interstitial-type O defect near the boundary of non-crystalline ZrO2 on non-crystalline Al2O3, 2.6 Å from interface 2 in a-Al2O3, coordinated by 2 Al and 1 O in the +2 charge state and by 3 Al in the -2 charge state
functional: HSE06
remark: one site in one model; a metastable level; the glass itself may hold the carrier; this method missed its lab check; includes rebonding
vertical level above valence band of amorphous ZrO2 (charge +1 to 0): 3.08 eV
relaxation energy after the vertical transition (charge +1 to 0): 2.24 eV
mass-weighted displacement ΔQ between the charge states (+1/0): 7.9 amu^½ Å

oxygen vacancy near the a-ZrO2/a-SiO2 interface, a-SiO2 side, 1.4 Å from interface 2, local coordination 2 Si + 1 Zr
functional: HSE06
remark: one site in one model; a metastable level; this method missed its lab check; includes rebonding
vertical level above valence band of amorphous ZrO2 (charge +1 to +2): 1.01 eV
relaxation energy after the vertical transition (charge +1 to +2): 3.18 eV
mass-weighted displacement ΔQ between the charge states (+2/+1): 11.3 amu^½ Å